DFT results

1. MgGa$_2$Te$_2$Se$_2$ (C2, monoclinic): DFT-r2SCAN r²SCAN energy gap without spin-orbit interaction 2.04 eV